HSE06 hybrid DFT gives LuMo(PO4)3 (space group P2_1/c) a calculated band gap of 3.0 eV.
HSE06 hybrid DFT predicts that ZnRe2N4 (space group P6_3/mmc) has a calculated band gap of 0.8 eV.
HSE06 hybrid DFT gives Cd15Ga16SnO16N16 (space group P1) a calculated band gap of 1.1 eV.
HSE06 hybrid DFT predicts that Tl2Zr2O7 (space group Fd-3m) has a calculated band gap of 0.4 eV.